{"formula": "Zr4GeC2S", "sg": "P-6m2", "case": "(11-20) surface, 5.0 Å film", "xc": "r2SCAN+D3(BJ)", "computed band gap [eV]": 0.00}
{"formula": "Cu4Pt5Pd", "sg": "P2/m", "xc": "HISS", "computed band gap [eV]": 0.00}